DFT results

crystal  system  theory  remark  E<sub>t</sub> − E<sub>v</sub> (+1/0), a-InGaZnO<sub>4</sub> [eV]
a Si vacancy with added 4 H near the interface of amorphous SiO2 on amorphous InGaZnO4  1.8 Å into the amorphous SiO2 from interface 1  TASK  one site in one model; the same calculation in HSE06 missed its lab check  0.01